Simulation summary

Crystal, Space group, Case, Theory, Remark, Result
4H-silicon carbide, "P6_3mc, #186", "niobium atom occupying a carbon lattice site (Nb_C), at the 2a Wyckoff position, CN = 4 (Si), d_avg = 1.89 Å, Δμ_i = 0 for all exchanged species, referenced to the pure elements", DFT-HSE06, a hybrid suits this metal reservoir poorly; not checked against measurements, defect formation energy at the valence band maximum (q = -1) 11.46 eV
α-quartz germanium dioxide, -, "molybdenum atom occupying a germanium lattice site (Mo_Ge), dopant-favourable growth limit, (Δμ_Mo, Δμ_Ge) = (-1.06, 0) eV with respect to the elements", r2SCAN with HSE06 band edges, not checked against measurements, defect formation energy at the valence band maximum (q = +2) -4.84 eV; defect formation energy at the valence band maximum (q = +1) -1.96 eV; defect formation energy at the valence band maximum (q = 0) 2.15 eV; midgap formation energy 0.65 eV
ordered Sc0.125Al0.875N, "Cm, #8", "chlorine interstitial (Cl_i), ordered alloy, under the most favorable growth conditions for the defect, Δμ_Cl = -2.15 eV relative to the elemental phase", r2SCAN with HSE06 band edges, a lower state may be missing; not converged with the cell's size; the host itself is unstable; the chemical potentials are unsure; an unsure finite-size correction; the guest may have taken a host atom's site; not checked against measurements, defect formation energy at the valence band maximum (q = +3) 2.53 eV
rutile stannic oxide, -, "substitutional Er on the Sn site, under the most favourable growth conditions for the dopant, Δμ_Er = -8.26 eV and Δμ_Sn = -3.41 eV relative to the elemental phases", r2SCAN with HSE06 band edges, the guest's 4f shell is frozen; not checked against measurements, defect formation energy at the valence band maximum (q = +1) 3.11 eV; defect formation energy at the valence band maximum (q = -1) 3.65 eV; midgap formation energy 2.22 eV